MnK2GeF6 (space group R-3), (0001) biaxial strain, ε_∥ = +2%, ε_⊥ = 0 by hybrid DFT (HSE06) => mean nearest-neighbour distance 2.288 Å, minimum distance from F to its nearest neighbors 2.144 Å, largest F–ligand distance in the first coordination shell 2.256 Å
SnMg4SiO8 (space group P3m1), +1% axial strain in the [1-100] direction by DFT (PBEsol) => V/N 11.4 Å3/atom
CdLaAu2Zn2 (space group P-3m1), +2.25% uniaxial strain along [11-20] by r2SCAN+SOC => DOS within ~0.2 eV of E_F 0.515 states/eV per atom
Zn5MgSe2Te4 (space group P3m1) by HSEsol => calculated smallest direct gap 1.617 eV
BeHg3S4 (space group Amm2) by DFT (PBEsol) => formation energy from the elements -0.31 eV atom⁻¹
Zn5In2S8 (space group I-4m2), -0.8% uniaxial strain along [110] by hybrid DFT (HSE06) => V/N 21.9 Å3/atom
AlMo4 (space group I4/m) by hybrid DFT (HSE06) => DOS within ~0.2 eV of E_F 0.425 states/eV per atom, G_Hill 126.5 GPa, VRH Young's modulus 323.7 GPa, elastic constant C11 412.2 GPa, elastic constant C12 146.4 GPa, elastic constant C13 166.6 GPa
Sn2S3Se (space group Cm) by GW (G₀W₀@PBE) => calculated energy gap 1.82 eV
ZnPt2Fe (space group Pmmm), uud state by optPBE-vdW => DOS within ~0.4 eV of E_F 0.845 states/eV per atom, spin polarisation of the electronic states near the Fermi level -8.34 %, maximum atom-resolved spin moment 3.064 Bohr magnetons, relative energy ΔE (FM start = 0) 95.35 meV per Fe atom
Ga2In2ScN5 (space group R3m) by DFT (PBEsol) => V/N 13.6 Å3/atom
ReTa4 (space group I4/m), at p = 10 GPa by DFT (PBEsol) => DOS within ~0.2 eV of E_F 0.756 states/eV per atom
Rh6Hf2C (space group Fm-3m) by DFT (PBEsol) => a-axis lattice constant 7.921 Å, mass per unit volume 13.18 g/cc, mean nearest-neighbour distance 2.189 Å
Cd2Pb2SSe3 (space group Cm) by DFT (PBEsol) => mass per unit volume 7.715 g/cc, mean nearest-neighbour distance 2.827 Å, a-axis lattice constant 13.57 Å, unit-cell parameter b 4.108 Å, c-axis lattice parameter 7.119 Å, conventional unit-cell parameter β 100.1 degrees
Al4CdP4S (space group R3m) by hybrid DFT (HSE06) => formation energy from the elements -0.73 eV atom⁻¹
SiH8 (space group I-4m2) by r2SCAN+D3(BJ) (remark: without LO-TO splitting) => highest Γ-point phonon frequency 4373 cm-1
CrTiN (space group P4/nmm) by rVV10 => formation energy from the elements -1.15 eV atom⁻¹